Calculated properties

crystal; symmetry; system; method; atomic volume [Å3/atom]
C2N5Nb7; Immm; (010)-plane biaxial strain: +2%; PET-OMAD-S (machine-learned potential); 11